HSE06 ΔSCF on r2SCAN+rVV10 geometries run on aminated monoclinic HfO2(001), with 3.8 bridging NH2 and 3.8 bridging OH per nm², N atom (bonded to 2 C, and to Hf of the surface) of intact adsorbed pyridine, coverage 0.95 per nm² (remark: its lab check passed, but had no case like this; the surface is metastable, as it has a lower form) finished: EB(N 1s) (adsorbate-free surface E_vac = 0, calibrated to one experimental line) = 404.51 eV
transition-state theory with Eckart tunneling on ωB97M-V//ωB97X-D3(BJ) run on the gas-phase protolysis SiH(CH3)3 + CH3C(O)OH → Si(CH3)3(OC(CH3)(O)) + H2 (remark: this method missed its lab check on rates) finished: log10 per-collision reaction probability (HPL, 100 °C) = -20.6, log10 per-collision reaction probability (HPL, 200 °C) = -17.4, log10 per-collision reaction probability (HPL, 300 °C) = -15.3, log10 per-collision reaction probability (HPL, 400 °C) = -13.9
harmonic transition-state theory on rev-vdW-DF2 run on the reaction HI* → H* + I* on Mo(110) precovered with 8.9 Cl per nm², 1.12 nm² cell (remark: this method missed its lab check on clean surfaces' barriers; the layer rearranges into a higher form than its reference, and a lower one may exist; the barrier may be too low, as DFT didn't follow the whole path) finished: log10 k_fwd (s⁻¹) at 200 °C = 7.1, log10 k_fwd (s⁻¹) at 300 °C = 7.9, log10 k_fwd (s⁻¹) at 400 °C = 8.5, log10 kb (s⁻¹ per site, unit coverages) at 300 °C = 3.4, log10(sr) at 300 °C, with sr the reactive sticking coefficient without blocking by the layer = -4.7
RPBE//rev-vdW-DF2 run on the reaction Rh(MeCp)(chd)* → Rh(MeCp)* + chd* on Rh(211) precovered with 7.9 NH per nm², 1.78 nm² cell, chd: 1,3-cyclohexadiene (remark: DFT didn't follow the whole path) finished: Ea,app (from the gas-phase reactant) = 2.77 eV
r2SCAN run on TiSi (space group Pnma), Ag migration by the vacancy mechanism, on Ti's site, paired with a vacancy of Ti, axes b < c < a finished: Bader charge of Ag in the lowest-energy configuration = -0.16 e, Ag magnetic moment in the lowest-energy configuration = 0 μB, defect relaxation volume in the ground state = 2.5 Å3, nearest silver-silicon separation in the lowest-energy state = 2.49 Å, nearest silver-titanium separation in the lowest-energy state = 3.14 Å
ωB97M-V//ωB97X-D3(BJ) run on gas-phase dissociative electron attachment e⁻ + ZrH(iPr)3 → Zr(iPr)3⁻ (rearranged) + H (remark: not checked against measurements) finished: thermochemical onset at 0 K = 2.95 eV
binary-encounter-Bethe (BEB) theory on G0W0 levels//ωB97X-D3(BJ) run on gaseous Mo(iPrCp), name: (isopropylcyclopentadienyl)molybdenum (remark: not checked against measurements) finished: σ_max (total electron-impact ionization) = 29.0 Å², electron energy at the peak of the ionisation cross section = 67 eV
HSE06 ΔSCF on r2SCAN+rVV10 geometries run on pristine AlN(10-10), surface N atom (bonded to 3 Al, and to Al of the adsorbate; level with the adsorbate-free surface's top heavy atom) beside reacted AlMe2(OiPr) (split into C4H10AlO (on Al and N) and CH3 (on Al)), surface concentration Γ = 0.59 nm⁻² (remark: its lab check passed, but had no case like this; other products may be lower) finished: EB(N 1s) (adsorbate-free surface E_vac = 0, calibrated to one experimental line) = 401.08 eV, nitrogen 1s core-electron binding energy shift (ΔCEBE) from the same level in the substrate = -0.04 eV
r2SCAN+rVV10 run on bare Cu(111), Si atom (in C3H9Si; bonded to 3 C, and to 3 Cu of the surface) of the adsorbed product of the step SiHMe3 → SiMe3* + H*, coverage 1.14 per nm² (remark: the product may have lower forms) finished: Si-C bond distance = 1.90 Å, shortest Si(adsorbate)–Cu(surface) bond length = 2.57 Å, distance from Si to the farthest surface Cu atom bonded to it = 2.64 Å, vertical distance above the highest heavy atom of the adsorbate-free surface = 2.2 Å
r2SCAN ΔSCF run on cubic Y2O3 (space group Ia-3), Si on Y's site next to interstitial H, charge 0, on the Y site with 6 O at 2.28 Å, atom: O with 1 Si at 1.68 Å and 3 Y at 2.40 to 2.55 Å, 1.7 Å from the defect (remark: such values missed their lab check) finished: O 1s core-level shift (CLS) referenced to the ideal bulk crystal = 1.36 eV, initial-state term of ΔEB(O 1s) (defective minus perfect crystal) = 0.96 eV, final-state contribution to the O 1s core-level shift relative to the perfect crystal = 0.40 eV
r2SCAN+rVV10 run on bare Al(111) surface, band of the umbrella of CH3 bonded to Si (3 modes per cell) at the reacting site after the step SiMe3(NMe2) → SiMe3* + NMe2*, cell covering 1.1 square nanometres (remark: such values missed their lab check in r2SCAN+rVV10; the product may have lower forms) finished: intensity-weighted average harmonic wavenumber = 1245 cm-1, harmonic wavenumber after deuteration (H → D) = 977 cm-1
HSE06 on r2SCAN+rVV10 geometries run on wurtzite Zn0.67Mg0.33O with Sr on 4.17% of the cation sites, stress-free, one quasi-random Zn30Mg16Sr2O48 cell (remark: this method missed its lab check) finished: calculated bandgap energy (counting any defect levels) = 3.39 eV